Simulation summary

Ge5Na2Ni3 [Ibam] was studied in r²SCAN+rVV10, where its rigidity modulus equals 39 GPa and its E equals 102 GPa.
The (10-1) surface of V2S3 [P21/m] was studied in r2SCAN meta-GGA, where its surface energy γ equals 0.3 J m⁻².